Relaxed structures from a DFT study of HCOO adsorbed on Rh(111) precovered with 2.5 Me-amd per nm²

They can include metastable forms and reference structures, such as a clean host or a free molecule. Learned potentials proposed many of the starting structures, and made any amorphous part.

A slab (C17H37N8O2Rh100), relaxed in rev-vdW-DF2 with the first 50 atoms held:
164
Lattice="13.4753 0 0 -6.7377 11.67 0 0 0 25" pbc="T T F"
Rh 0 1.556 6
Rh 2.695 1.556 6
Rh 5.39 1.556 6
Rh 8.085 1.556 6
Rh 10.78 1.556 6
Rh -1.347 3.89 6
Rh 1.348 3.89 6
Rh 4.043 3.89 6
Rh 6.738 3.89 6
Rh 9.433 3.89 6
Rh -2.695 6.224 6
Rh 0 6.224 6
Rh 2.695 6.224 6
Rh 5.39 6.224 6
Rh 8.085 6.224 6
Rh -4.043 8.558 6
Rh -1.347 8.558 6
Rh 1.348 8.558 6
Rh 4.043 8.558 6
Rh 6.738 8.558 6
Rh -5.39 10.892 6
Rh -2.695 10.892 6
Rh 0 10.892 6
Rh 2.695 10.892 6
Rh 5.39 10.892 6
Rh 1.348 0.778 8.2
Rh 4.043 0.778 8.2
Rh 6.738 0.778 8.2
Rh 9.433 0.778 8.2
Rh 12.128 0.778 8.2
Rh 0 3.112 8.2
Rh 2.695 3.112 8.2
Rh 5.39 3.112 8.2
Rh 8.085 3.112 8.2
Rh 10.78 3.112 8.2
Rh -1.347 5.446 8.2
Rh 1.348 5.446 8.2
Rh 4.043 5.446 8.2
Rh 6.738 5.446 8.2
Rh 9.433 5.446 8.2
Rh -2.695 7.78 8.2
Rh 0 7.78 8.2
Rh 2.695 7.78 8.2
Rh 5.39 7.78 8.2
Rh 8.085 7.78 8.2
Rh -4.043 10.114 8.2
Rh -1.347 10.114 8.2
Rh 1.348 10.114 8.2
Rh 4.043 10.114 8.2
Rh 6.738 10.114 8.2
Rh 1.35 2.336 10.336
Rh 8.09 4.667 10.336
Rh -0.007 9.331 10.342
Rh 5.394 9.336 10.343
Rh 2.699 0 10.371
Rh -1.353 2.345 10.37
Rh 4.048 2.349 10.372
Rh 6.749 2.322 10.368
Rh 9.422 2.328 10.368
Rh -2.678 4.669 10.403
Rh 0.003 4.67 10.366
Rh 2.71 4.661 10.365
Rh 5.393 4.666 10.372
Rh -4.038 7.006 10.373
Rh -1.342 6.989 10.402
Rh 1.344 6.993 10.372
Rh 4.055 6.997 10.373
Rh 6.727 6.997 10.372
Rh -5.38 9.347 10.407
Rh -2.706 9.342 10.403
Rh 2.693 9.349 10.373
Rh -6.726 11.664 10.367
Rh -1.358 11.665 10.368
Rh 1.347 11.667 10.375
Rh 4.033 11.664 10.375
Rh 0.01 1.561 12.494
Rh 2.696 1.585 12.5
Rh 5.393 1.558 12.497
Rh 10.806 1.562 12.503
Rh 1.367 3.877 12.491
Rh 6.757 3.88 12.496
Rh 9.422 3.883 12.507
Rh 2.686 6.24 12.501
Rh 8.064 6.196 12.489
Rh -1.326 8.568 12.509
Rh 1.341 8.562 12.505
Rh 4.041 8.563 12.507
Rh 6.717 8.56 12.511
Rh -0.013 10.88 12.502
Rh 5.395 10.89 12.505
Rh 8.097 1.548 12.642
Rh -1.331 3.887 12.63
Rh 4.046 3.899 12.64
Rh -2.724 6.22 12.604
Rh 0.009 6.217 12.632
Rh -4.061 8.529 12.598
Rh -5.378 10.908 12.64
Rh -2.696 10.901 12.631
Rh 5.379 6.221 12.651
Rh 2.699 10.902 12.651
N 8.178 1.414 14.685
N -1.135 3.97 14.657
N 4.079 4.061 14.682
N 0.07 5.971 14.658
N 5.319 6.038 14.688
O -2.935 6.322 14.739
O -4.108 8.274 14.73
N -2.84 11.005 14.667
N -5.17 11.09 14.669
N 2.61 11.065 14.694
H 10.979 2.386 14.769
H 2.697 2.491 14.781
H 6.843 3.018 14.795
H 0.87 7.898 14.79
H 6.227 7.918 14.806
H 3.403 9.133 14.816
H -0.759 11.191 14.783
H 6.252 11.455 14.802
C 8.826 0.445 15.34
C -0.467 4.931 15.304
C 4.758 5.01 15.336
C -3.552 7.281 15.278
C -4.007 10.97 15.318
C 7.559 2.493 15.449
C 3.399 3.022 15.449
C 11.628 2.971 15.444
C 0.714 7.02 15.44
C -1.603 10.89 15.428
C 6.007 7.062 15.466
C 3.222 9.997 15.479
C -6.399 11.119 15.453
H 4.104 2.266 15.845
H 8.299 3.243 15.793
H 1.711 6.713 15.813
H -1.411 9.85 15.758
H 6.809 10.117 15.842
H -1.163 2.255 15.939
H 6.977 6.706 15.863
H 4.2 10.292 15.904
H 10.978 3.44 16.206
H 0.404 0.155 16.302
H 6.995 2.114 16.321
H 2.806 3.439 16.284
H 0.091 7.346 16.293
H 5.389 7.435 16.304
H 2.564 9.655 16.299
H -1.593 11.557 16.311
H -3.619 7.247 16.39
C 8.981 0.539 16.844
C -0.324 4.844 16.807
C 4.905 4.925 16.841
C -4.018 10.783 16.819
H 0.621 5.287 17.142
H -4.904 10.219 17.131
H 9.912 0.065 17.174
H 8.998 1.583 17.175
H -0.352 3.805 17.151
H 4.801 3.895 17.196
H 5.888 5.295 17.157
H -3.134 10.23 17.154
H 2.707 0.083 17.347
H -1.145 5.387 17.305
H 8.149 0.035 17.365
H 4.142 5.537 17.353

A slab (C17H37N8O2Rh100), relaxed in rev-vdW-DF2 with the first 50 atoms held:
164
Lattice="13.4753 0 0 -6.7377 11.67 0 0 0 25" pbc="T T F"
Rh 0 1.556 6
Rh 2.695 1.556 6
Rh 5.39 1.556 6
Rh 8.085 1.556 6
Rh 10.78 1.556 6
Rh -1.347 3.89 6
Rh 1.348 3.89 6
Rh 4.043 3.89 6
Rh 6.738 3.89 6
Rh 9.433 3.89 6
Rh -2.695 6.224 6
Rh 0 6.224 6
Rh 2.695 6.224 6
Rh 5.39 6.224 6
Rh 8.085 6.224 6
Rh -4.043 8.558 6
Rh -1.347 8.558 6
Rh 1.348 8.558 6
Rh 4.043 8.558 6
Rh 6.738 8.558 6
Rh -5.39 10.892 6
Rh -2.695 10.892 6
Rh 0 10.892 6
Rh 2.695 10.892 6
Rh 5.39 10.892 6
Rh 1.348 0.778 8.2
Rh 4.043 0.778 8.2
Rh 6.738 0.778 8.2
Rh 9.433 0.778 8.2
Rh 12.128 0.778 8.2
Rh 0 3.112 8.2
Rh 2.695 3.112 8.2
Rh 5.39 3.112 8.2
Rh 8.085 3.112 8.2
Rh 10.78 3.112 8.2
Rh -1.347 5.446 8.2
Rh 1.348 5.446 8.2
Rh 4.043 5.446 8.2
Rh 6.738 5.446 8.2
Rh 9.433 5.446 8.2
Rh -2.695 7.78 8.2
Rh 0 7.78 8.2
Rh 2.695 7.78 8.2
Rh 5.39 7.78 8.2
Rh 8.085 7.78 8.2
Rh -4.043 10.114 8.2
Rh -1.347 10.114 8.2
Rh 1.348 10.114 8.2
Rh 4.043 10.114 8.2
Rh 6.738 10.114 8.2
Rh -1.345 2.329 10.34
Rh 6.737 2.331 10.338
Rh -1.35 7.002 10.346
Rh 2.698 0.007 10.357
Rh 1.345 2.349 10.372
Rh 4.042 2.348 10.367
Rh 9.431 2.345 10.371
Rh 0.017 4.663 10.372
Rh 2.696 4.677 10.372
Rh 5.375 4.664 10.373
Rh 8.083 4.665 10.37
Rh 10.769 4.658 10.366
Rh 1.349 7.019 10.373
Rh 4.045 7.018 10.375
Rh 6.751 6.989 10.374
Rh 9.419 6.995 10.375
Rh -5.366 9.32 10.382
Rh -2.693 9.336 10.362
Rh -0.019 9.328 10.409
Rh 2.699 9.319 10.399
Rh 5.397 9.329 10.374
Rh -1.344 11.659 10.393
Rh 1.347 11.657 10.363
Rh 4.055 11.653 10.372
Rh 6.731 11.656 10.378
Rh 2.672 1.544 12.493
Rh -0.006 1.554 12.512
Rh 5.4 1.57 12.495
Rh 8.079 1.563 12.504
Rh 10.783 1.561 12.503
Rh -1.34 3.877 12.502
Rh 6.72 3.876 12.498
Rh -2.668 6.184 12.467
Rh 0.002 6.222 12.499
Rh 2.694 6.241 12.502
Rh 5.392 6.22 12.502
Rh 6.76 8.547 12.502
Rh -5.398 10.89 12.511
Rh 2.697 10.931 12.499
Rh 4.034 3.888 12.638
Rh 9.427 3.885 12.642
Rh 8.084 6.212 12.641
Rh -4.022 8.563 12.608
Rh -1.391 8.565 12.589
Rh 1.322 8.557 12.601
Rh 4.058 8.564 12.643
Rh -2.72 10.933 12.596
Rh 0.011 10.922 12.598
Rh 1.351 3.888 12.654
Rh 5.388 10.89 12.651
N -2.569 8.522 14.429
H -2.598 6.397 14.543
N -2.801 10.821 14.622
N 1.544 3.948 14.694
N 3.876 3.869 14.683
N 9.273 4.013 14.684
N 8.135 6.049 14.685
O 1.119 8.744 14.729
N 4.221 8.651 14.681
N 5.329 10.704 14.689
O 0.225 10.843 14.728
H 12.826 0.977 14.826
H 3.338 1.144 14.802
H 10.515 2.337 14.823
H 5.912 3.404 14.793
H -0.535 3.777 14.831
H 2.979 6.97 14.792
H 7.448 8.021 14.806
C -2.383 7.277 15.186
C -2.605 9.66 15.201
C 2.716 4 15.337
C 8.609 4.977 15.33
C 4.858 9.629 15.332
C 0.704 9.806 15.27
C 3.829 0.367 15.413
C 5.117 3.806 15.446
C 3.677 7.528 15.437
C 12.71 0.087 15.467
C 9.794 2.886 15.452
C 0.317 4.051 15.476
C 7.554 7.138 15.46
H -1.341 7.169 15.535
H 4.832 0.741 15.688
H 8.998 2.168 15.731
H 5.449 4.806 15.786
H 0.136 5.084 15.832
H 4.47 6.822 15.75
H 6.547 6.89 15.844
H -6.486 11.467 15.8
H -3.076 7.203 16.041
H 3.22 0.22 16.322
H 12.111 0.383 16.348
H 5.041 3.137 16.322
H 0.315 3.366 16.343
H 8.191 7.435 16.315
H 3.104 7.853 16.321
H 10.327 3.212 16.364
H 0.766 9.834 16.383
C -2.417 9.565 16.696
C 2.718 4.219 16.837
C 8.398 4.839 16.824
C 5.067 9.529 16.829
H -1.676 8.798 16.951
H 8.162 3.799 17.083
H 1.927 4.923 17.123
H 6.057 9.915 17.107
H -2.073 10.519 17.108
H 3.673 4.627 17.183
H 7.576 5.47 17.177
H 4.996 8.495 17.179
H -3.36 9.292 17.2
H 2.534 3.277 17.38
H 9.306 5.119 17.387
H 4.316 10.123 17.377

A slab (C17H37N8O2Rh100), relaxed in rev-vdW-DF2 with the first 50 atoms held:
164
Lattice="13.4753 0 0 -6.7377 11.67 0 0 0 25" pbc="T T F"
Rh 0 1.556 6
Rh 2.695 1.556 6
Rh 5.39 1.556 6
Rh 8.085 1.556 6
Rh 10.78 1.556 6
Rh -1.347 3.89 6
Rh 1.348 3.89 6
Rh 4.043 3.89 6
Rh 6.738 3.89 6
Rh 9.433 3.89 6
Rh -2.695 6.224 6
Rh 0 6.224 6
Rh 2.695 6.224 6
Rh 5.39 6.224 6
Rh 8.085 6.224 6
Rh -4.043 8.558 6
Rh -1.347 8.558 6
Rh 1.348 8.558 6
Rh 4.043 8.558 6
Rh 6.738 8.558 6
Rh -5.39 10.892 6
Rh -2.695 10.892 6
Rh 0 10.892 6
Rh 2.695 10.892 6
Rh 5.39 10.892 6
Rh 1.348 0.778 8.2
Rh 4.043 0.778 8.2
Rh 6.738 0.778 8.2
Rh 9.433 0.778 8.2
Rh 12.128 0.778 8.2
Rh 0 3.112 8.2
Rh 2.695 3.112 8.2
Rh 5.39 3.112 8.2
Rh 8.085 3.112 8.2
Rh 10.78 3.112 8.2
Rh -1.347 5.446 8.2
Rh 1.348 5.446 8.2
Rh 4.043 5.446 8.2
Rh 6.738 5.446 8.2
Rh 9.433 5.446 8.2
Rh -2.695 7.78 8.2
Rh 0 7.78 8.2
Rh 2.695 7.78 8.2
Rh 5.39 7.78 8.2
Rh 8.085 7.78 8.2
Rh -4.043 10.114 8.2
Rh -1.347 10.114 8.2
Rh 1.348 10.114 8.2
Rh 4.043 10.114 8.2
Rh 6.738 10.114 8.2
Rh 0.002 4.671 10.342
Rh 8.084 4.667 10.34
Rh -4.039 11.668 10.34
Rh 5.403 0.009 10.403
Rh 8.074 0.011 10.401
Rh -1.334 2.327 10.372
Rh 1.335 2.324 10.376
Rh 4.056 2.335 10.371
Rh 6.738 2.336 10.365
Rh 9.428 2.324 10.372
Rh -2.696 4.678 10.372
Rh 2.695 4.679 10.372
Rh 5.39 4.683 10.367
Rh -4.042 7 10.373
Rh -1.357 6.994 10.375
Rh 1.366 7.01 10.412
Rh 4.044 7.006 10.372
Rh 6.726 7 10.37
Rh -5.377 9.326 10.369
Rh -2.702 9.33 10.368
Rh -0.002 9.333 10.374
Rh 2.689 9.334 10.358
Rh 5.393 9.35 10.373
Rh -6.736 11.667 10.373
Rh 4.051 11.659 10.365
Rh 2.695 1.546 12.503
Rh 10.765 1.578 12.5
Rh -1.347 3.894 12.506
Rh 1.342 3.878 12.507
Rh 4.033 3.868 12.499
Rh 6.743 3.913 12.497
Rh 9.424 3.899 12.504
Rh -0.001 6.209 12.51
Rh 8.071 6.215 12.501
Rh -1.344 8.553 12.494
Rh 4.056 8.576 12.5
Rh 6.742 8.561 12.501
Rh -5.371 10.885 12.497
Rh -2.706 10.893 12.509
Rh 2.712 10.903 12.492
Rh 5.398 1.564 12.631
Rh 8.082 1.573 12.63
Rh -2.697 6.23 12.65
Rh 5.39 6.22 12.632
Rh -4.032 8.555 12.639
Rh 1.361 8.554 12.595
Rh -0.007 10.864 12.603
Rh 5.39 10.897 12.638
Rh -0.009 1.547 12.659
Rh 2.709 6.2 12.652
N -0.115 1.359 14.699
N 5.584 1.737 14.658
N 7.917 1.677 14.662
N 2.937 6.085 14.688
N 5.268 6.203 14.672
N -2.808 6.39 14.692
N -3.915 8.444 14.679
O 1.356 8.803 14.722
O -0.05 10.596 14.734
N 5.433 11.023 14.679
H 9.972 1.296 14.773
H 3.513 1.483 14.779
H 0.744 3.256 14.807
H -2.11 4.423 14.815
H 0.888 5.702 14.805
H 7.352 5.995 14.75
H 4.118 9.39 14.766
H -5.156 10.123 14.808
C 12.807 0.324 15.342
C 6.751 1.778 15.307
C 4.105 6.18 15.332
C -3.281 7.464 15.332
C 0.643 9.689 15.273
C 9.143 1.578 15.445
C 4.353 1.758 15.439
C 6.512 6.211 15.434
C -4.44 9.571 15.441
C 4.782 9.961 15.439
C 0.478 2.432 15.488
C -2.249 5.294 15.477
C 1.729 5.902 15.488
H -3.644 10.283 15.735
H 4.131 2.766 15.843
H 9.421 2.541 15.916
H -1.261 5.543 15.908
H 6.718 7.198 15.894
H 5.512 9.245 15.863
H 1.41 2.117 15.997
H 1.47 6.809 16.06
H 9.072 0.799 16.228
H -0.223 2.833 16.244
H 1.82 5.042 16.177
H 6.525 5.435 16.222
H 4.376 1.029 16.269
H 10.548 4.984 16.294
H -4.983 9.243 16.347
H 4.15 10.357 16.255
H 0.626 9.667 16.387
C 6.748 1.929 16.812
C 4.108 6.252 16.845
C -3.091 7.589 16.83
C 12.897 0.257 16.852
H 5.902 2.543 17.146
H -2.889 8.632 17.107
H 0.334 0.741 17.217
H 7.67 2.4 17.169
H 3.214 6.768 17.213
H 4.988 6.787 17.217
H -2.252 6.979 17.18
H 6.162 10.889 17.203
H 12.038 0.766 17.323
H 6.658 0.943 17.299
H 4.116 5.242 17.291
H -3.993 7.268 17.378

A slab (C17H37N8O2Rh100), relaxed in rev-vdW-DF2 with the first 50 atoms held:
164
Lattice="13.4753 0 0 -6.7377 11.67 0 0 0 25" pbc="T T F"
Rh 0 1.556 6
Rh 2.695 1.556 6
Rh 5.39 1.556 6
Rh 8.085 1.556 6
Rh 10.78 1.556 6
Rh -1.347 3.89 6
Rh 1.348 3.89 6
Rh 4.043 3.89 6
Rh 6.738 3.89 6
Rh 9.433 3.89 6
Rh -2.695 6.224 6
Rh 0 6.224 6
Rh 2.695 6.224 6
Rh 5.39 6.224 6
Rh 8.085 6.224 6
Rh -4.043 8.558 6
Rh -1.347 8.558 6
Rh 1.348 8.558 6
Rh 4.043 8.558 6
Rh 6.738 8.558 6
Rh -5.39 10.892 6
Rh -2.695 10.892 6
Rh 0 10.892 6
Rh 2.695 10.892 6
Rh 5.39 10.892 6
Rh 1.348 0.778 8.2
Rh 4.043 0.778 8.2
Rh 6.738 0.778 8.2
Rh 9.433 0.778 8.2
Rh 12.128 0.778 8.2
Rh 0 3.112 8.2
Rh 2.695 3.112 8.2
Rh 5.39 3.112 8.2
Rh 8.085 3.112 8.2
Rh 10.78 3.112 8.2
Rh -1.347 5.446 8.2
Rh 1.348 5.446 8.2
Rh 4.043 5.446 8.2
Rh 6.738 5.446 8.2
Rh 9.433 5.446 8.2
Rh -2.695 7.78 8.2
Rh 0 7.78 8.2
Rh 2.695 7.78 8.2
Rh 5.39 7.78 8.2
Rh 8.085 7.78 8.2
Rh -4.043 10.114 8.2
Rh -1.347 10.114 8.2
Rh 1.348 10.114 8.2
Rh 4.043 10.114 8.2
Rh 6.738 10.114 8.2
Rh 5.388 0 10.336
Rh 0.005 4.672 10.347
Rh 10.772 4.665 10.349
Rh 4.046 11.662 10.339
Rh 0.001 0.006 10.373
Rh 2.692 0.013 10.367
Rh 8.086 0.014 10.365
Rh -1.329 2.323 10.366
Rh 1.35 2.337 10.372
Rh 4.029 2.331 10.37
Rh 6.737 2.333 10.372
Rh 9.422 2.324 10.379
Rh 2.697 4.683 10.372
Rh 5.402 4.659 10.369
Rh 8.076 4.664 10.37
Rh -4.02 6.997 10.401
Rh -1.345 7.005 10.364
Rh 1.341 6.98 10.414
Rh 4.043 6.996 10.375
Rh 6.742 7.006 10.365
Rh -5.386 9.336 10.376
Rh -2.698 9.324 10.391
Rh 0.007 9.333 10.359
Rh 2.705 9.321 10.372
Rh 5.392 9.313 10.411
Rh 5.372 1.547 12.499
Rh 10.783 1.545 12.504
Rh -1.349 3.849 12.466
Rh 1.349 3.91 12.499
Rh 4.043 3.892 12.497
Rh 9.455 3.901 12.51
Rh 5.402 6.207 12.499
Rh 8.103 6.195 12.502
Rh 1.339 8.594 12.513
Rh -5.392 10.885 12.499
Rh -2.699 10.91 12.493
Rh 0.003 10.914 12.493
Rh 2.692 10.906 12.498
Rh 5.385 10.897 12.508
Rh 2.69 1.558 12.637
Rh 6.746 3.888 12.639
Rh -2.662 6.227 12.617
Rh -0.026 6.236 12.606
Rh 2.688 6.231 12.644
Rh 6.74 8.548 12.601
Rh -4.046 8.558 12.599
Rh -1.33 8.611 12.59
Rh 4.024 8.561 12.645
Rh 0.012 1.544 12.659
Rh 8.086 1.577 12.652
N -1.384 6.19 14.408
H -1.086 4.096 14.524
N -1.268 8.496 14.618
N 0.219 1.535 14.707
N 2.554 1.545 14.682
N 7.93 1.722 14.694
N 6.841 3.783 14.68
N 2.82 6.334 14.68
N 3.794 8.453 14.677
O 6.969 8.454 14.733
O -4.23 8.566 14.738
H 4.634 1.314 14.759
H 11.618 1.331 14.807
H 1.733 4.55 14.781
H 5.637 5.494 14.788
H -0.74 10.498 14.848
H 4.33 10.466 14.775
H 1.861 11.419 14.823
C -1.428 4.935 15.169
C -1.467 7.329 15.181
C 1.395 1.561 15.347
C 7.455 2.795 15.336
C 3.353 7.375 15.331
C 8.105 8.507 15.28
C 3.797 1.538 15.444
C 6.317 4.914 15.437
C -1.267 9.713 15.415
C 8.484 0.626 15.48
C 12.473 1.413 15.499
H -2.447 4.688 15.517
C 2.296 5.218 15.456
C 4.207 9.613 15.462
H -2.301 10.061 15.592
H 7.115 5.606 15.767
H 9.484 0.863 15.891
H 4.013 2.522 15.903
H 3.102 4.612 15.914
H -0.731 4.953 16.026
H 5.18 9.448 15.955
H 12.479 0.51 16.137
H -1.187 2.296 16.139
H 3.801 0.765 16.235
H 3.448 9.894 16.214
H 7.818 0.332 16.313
H 5.735 4.588 16.32
H 1.605 5.552 16.252
H 8.104 8.495 16.394
H -0.746 9.576 16.378
C -1.813 7.218 16.644
C 7.622 2.901 16.838
H -2.545 6.416 16.803
C 3.45 7.337 16.841
C 1.428 1.594 16.861
H -2.253 8.152 17.008
H 7.763 3.945 17.142
H 2.241 2.238 17.221
H 8.489 2.328 17.184
H 3.558 6.309 17.206
H 4.312 7.915 17.192
H 1.602 0.584 17.269
H 0.489 1.966 17.283
H -0.927 6.986 17.259
H 2.546 7.765 17.309
H 6.734 2.517 17.369
